Q: What does LAK ΔSCF on r2SCAN geometries give for an O atom (bonded to 1 Ti at 1.89 Å and 2 Hf at 2.06 to 2.26 Å; 1.9 Å into the amorphous HfO2 from the electrode's outer plane) in a stack of sandwich of non-crystalline HfO2 between TiN(001) slabs (oxygen content raised by 5.2 atoms per nm²) (remark: atoms' shifts narrowly missed their lab check; one small model of the interface; the stack has a lower, rebuilt form; the oxide's binding energies are probably too high)?
A: The XPS binding energy of O 1s with respect to the Fermi level, calibrated to a single experimental line is 530.09 eV.

Task: estimate the r2SCAN+rVV10 result for the TiF4 adsorption complex on clean Ru(0001) (intact molecule, surface coverage 0.99 nm^-2).
Answer: E_def,surf 0.13 eV, E(adsorbate in adsorbed geometry) − E(relaxed free adsorbate) 2.89 eV, ΔE_int of the deformed adsorbate and slab -4.36 eV, change in nonlocal dispersion energy on adsorption -0.44 eV, adsorption ΔZPE 0.01 eV and maximum harmonic frequency of the adsorbate 734 1/cm

Q: What does HSE06 on r2SCAN geometries give for ZnO (P63mc) with Si on 2.08% of the Zn sites (8.8×10²⁰ cm⁻³) (periodic array of neutral dopants, at the undoped r2SCAN lattice, no spin-orbit coupling) (remark: not checked against measurements)?
A: The energy shift of the top of the valence band on doping, with the cores of the host atoms lined up is -0.029 eV, the unfolded spectral weight of the valence band maximum is 86 %, the Si share of the VB edge is 0.0 %, the host-core-aligned shift of the conduction band minimum (CBM) with doping is -0.248 eV, the unfolded spectral weight of the conduction band minimum is 98 % and the Si character of the CBM is 0.7 %.

Task: estimate the PBE0-D3(BJ) result for gaseous AlEtCl2.
Answer: magnitude of the dipole moment 2.18 D, E(HOMO) -8.32 eV, computed H-L gap 7.40 eV, zero point energy 178.4 kJ/mol, S°(298 K) 367 J/(mol K) and harmonic wavenumber of the strongest infrared band 591 1/cm